## the gas-phase protolysis SiBrI3 + HI → SiI4 + HBr
ωB97M-V//ωB97X-D3(BJ) results
remark: this method missed its lab check on activation energies
enthalpy of the singlet transition state relative to the separated reactants at 298 K: 178.5 kJ/mol

## gas-phase protolysis Rh(acac)(cod) + (CH3)2NNH2 → Rh(CH3N(CH3)NH)(cod) + Hacac, Hacac: acetylacetone (enol), acac: acetylacetonate, cod: 1,5-cyclooctadiene
PBE0-D3(BJ)//ωB97X-D3(BJ) results
remark: the same calculation in ωB97M-V missed its lab check on activation energies; the saddle lies below the separated products
enthalpy of the singlet transition state relative to the separated reactants at 298 K: 75.4 kJ/mol

## gas-phase reaction Hf(MeCp)2(CH3)2 + SiF(OH)(OSiH3)2 → Hf(OSiF(OSiH3)2)(MeCp)(CH3)2 + MeCpH, second reactant: a molecular model of a silanol beside a fluoride; surface modeled: silica; MeCpH: 1-methylcyclopentadiene
PBE0-D3(BJ)//ωB97X-D3(BJ) results
remark: not checked against measurements; part of the path wasn't followed, so the barrier may be higher
enthalpy of the singlet transition state relative to the separated reactants at 298 K: 40.1 kJ/mol

## Ta(NH2)Cl4 + NH3 → Ta(NH2)2Cl3 + HCl (gas-phase protonolysis)
PBE0-D3(BJ)//ωB97X-D3(BJ) results
remark: the same calculation in ωB97M-V missed its lab check on activation energies; the saddle lies below the separated products
enthalpy of the singlet transition state relative to the separated reactants at 298 K: 41.8 kJ/mol